formula	space group	system	theory	remark	result
SnSrOSe	Pnma	Mössbauer hyperfine parameters of 119Sn	r2SCAN+rVV10	-	isomer shift at Sn nuclei (CaSnO3 or SnO2 standard) 2.78 mm/s; electric quadrupole splitting at the tin nucleus 2.27 mm/s; principal EFG component Vzz at the Sn site -27.4 ×10²¹ V/m²; ηQ(Sn) 0.09
PdIrRh	P-3m1	-	r2SCAN	metallic, and in good metals electrons carry most of the heat	bulk-to-shear modulus ratio 2.20; longitudinal wave speed cL 5.26 km s⁻¹; transverse speed of sound 2.80 km s⁻¹; mean sound velocity vm 3.13 km s⁻¹; Debye temperature TD 384 K; lower limit of lattice thermal conductivity 1.0 W/m-K
Fe4GdB	P6/mmm	-	r2SCAN	-	unscreened free-electron (Drude) plasma energy 3.23 eV; minimum Drude plasma frequency over polarization directions 2.51 eV; lowest-energy plasmon 15.90 eV; Q_LSP (−ε′/ε″) at 633 nm 0.00; αs (opaque sample) 42 %; VLT (10 nm film) 21 %
PaIn3Y2Te6	C2/m	-	r2SCAN+rVV10	-	yttrium 4d density of states at the Fermi energy per eV per yttrium atom 0.39; indium 5s density of states at the Fermi energy per eV per indium atom 0.005; indium 5p density of states at the Fermi energy per eV per indium atom 0.031; protactinium 6d density of states at the Fermi energy per eV per protactinium atom 0.34; protactinium 5f density of states at the Fermi energy per eV per protactinium atom 1.52; tellurium 5s density of states at the Fermi energy per eV per tellurium atom 0.002
LaNiPdAl	P-3m1	-	r2SCAN	-	real relative permittivity (n² − k²) at 633 nm -0.85; imaginary dielectric function ε2(633 nm) 13
Ag2Pt5Mn	I4/mmm	-	r2SCAN	-	density of states at the Fermi energy including spin-orbit interaction 0.65 per eV per atom
GaCuKF6	P2_1/c	-	HSE06	-	largest sphere-integrated Cu moment magnitude 0.82 μ_B
AgKCsP	P2_1/m	-	r2SCAN+rVV10	-	average QTAIM atomic volume of Cs 36.4 Å^3; average QTAIM atomic volume of K 22.3 Å^3; average QTAIM atomic volume of Ag 26.9 Å^3; average QTAIM atomic volume of P 36.9 Å^3
SnPtBaSi2	I4mm	-	r2SCAN	-	real relative permittivity (n² − k²) at 633 nm 4.9; imaginary dielectric function ε2(633 nm) 16
BiLaCa2N	P4/mmm	-	r2SCAN+rVV10	-	La 5d orbital occupancy per atom 2.2; barycentre of the filled part of the La 5d band referenced to the Fermi energy -2.91 eV; La 4f orbital occupancy per atom 0.2; barycentre of the filled part of the La 4f band referenced to the Fermi energy -2.64 eV; Bi 6s orbital occupancy per atom 1.7; barycentre of the filled part of the Bi 6s band referenced to the Fermi energy -11.72 eV
RbK3(SeO3)2	P-3	-	r2SCAN	-	calculated energy band gap 4.7 eV
C14H12N4O3	P-1	-	r2SCAN+rVV10	-	bulk-to-shear modulus ratio 3.02; longitudinal wave speed cL 3.65 km s⁻¹; transverse speed of sound 1.75 km s⁻¹; mean sound velocity vm 1.97 km s⁻¹; Debye temperature TD 281 K; lower limit of lattice thermal conductivity 0.91 W/m-K
Fe3NiSr4O12	Im-3m	-	r2SCAN	-	average spin moment per Fe atom including induced moments 3.99 μ_B
IrPSe	Pbca	-	r2SCAN + SOC	-	SOC-induced valence-band spin splitting 0.00 meV; spin-splitting parameter α of the valence band 0.00 eV Å; spin-splitting energy ΔE (CB) 0.00 meV; conduction-band spin-splitting coefficient α 0.00 eV Å
Ag2Mg4Ba	P4_2/mnm	-	r2SCAN	-	bulk modulus B0 40 GPa
AuCuMn	I4mm	-	r2SCAN	-	average net Bader charge per Mn atom 0.88 e; average net Bader charge per Cu atom -0.04 e; average net Bader charge per Au atom -0.84 e
Cu2CoSiO5	C2/m	-	r2SCAN+U	-	first-order pressure coefficient of the electronic gap 1.3 meV/GPa; calculated change in band gap per unit volumetric strain -0.15 eV; calculated volume deformation potential of the minimum direct band gap -0.11 eV; logarithmic derivative of the magnetic moment with respect to volume 0.07; hydrostatic bulk modulus 117 GPa
Zn2CaF6	P-31m	-	r2SCAN shifted to the HSE06 gap	-	no(589 nm) 1.47; n (E ∥ c, λ = 589 nm) 1.46
CuYBN	P4/nmm	-	r2SCAN	-	450 nm reflectance 23 %; 550 nm reflectance 38 %; 633 nm reflectance 57 %; 650 nm reflectance 60 %
CaBiO5P	P-1	-	GW (G0W0@r2SCAN)	-	calculated energy band gap 5.8 eV
Mn2MgK3Cl9	P-3m1	-	r2SCAN+U+rVV10	-	electron effective mass in the ab plane 3.6 m_e; electron effective mass along c 6.9 m_e
Ta6NbPt	Amm2	-	r2SCAN	-	interband contribution to ε2 at 3 eV 13; interband contribution to ε2 at 5 eV 14
Ag7SrF12	Cm	-	r2SCAN	-	cell volume per atom 15 Å^3/atom
Hg2Nb2O7	Fd-3m	-	r2SCAN	-	average net Bader charge per Hg atom 1.15 e; average net Bader charge per Nb atom 2.93 e; average net Bader charge per O atom -1.17 e
Zn4Pd2Y3	C2/m	-	r2SCAN	-	elastic stiffness constant C44 21.7 GPa; elastic stiffness constant C55 24.7 GPa; elastic stiffness constant C66 26.7 GPa; elastic stiffness constant C15 -13.4 GPa; elastic stiffness constant C25 -11.5 GPa; elastic stiffness constant C35 -18.0 GPa
ZnGa8	I4/mmm	-	r2SCAN	-	cell volume per atom 18 Å^3/atom
Ce3Ni6Si2	Im-3m	-	r2SCAN	-	logarithmic derivative of the magnetic moment with respect to volume 0.70; hydrostatic bulk modulus 107 GPa
ordered NaBa0.5Ca0.5Cl3	R3	-	r2SCAN+rVV10	-	electron effective mass in the ab plane 0.48 m_e; electron effective mass along c 0.46 m_e
RbLi2SeCl	I4mm	-	r2SCAN+rVV10 shifted to the HSE06 gap	-	no(589 nm) 1.86; n (E ∥ c, λ = 589 nm) 1.87
MnInCr4S8	F-43m	-	r2SCAN	-	elastic stiffness constant C11 115 GPa; elastic stiffness constant C12 67.1 GPa; elastic stiffness constant C44 43.2 GPa
Ir3RhHf4	I4/mmm	-	r2SCAN	metallic, and in good metals electrons carry most of the heat	bulk-to-shear modulus ratio 5.00; longitudinal wave speed cL 3.81 km s⁻¹; transverse speed of sound 1.51 km s⁻¹; mean sound velocity vm 1.71 km s⁻¹; Debye temperature TD 197 K; lower limit of lattice thermal conductivity 0.56 W/m-K
AlFeMgO4	Imma	-	r2SCAN+U	-	average QTAIM atomic volume of Mg 4.3 Å^3; average QTAIM atomic volume of Fe 9.4 Å^3; average QTAIM atomic volume of Al 3.2 Å^3; average QTAIM atomic volume of O 13.1 Å^3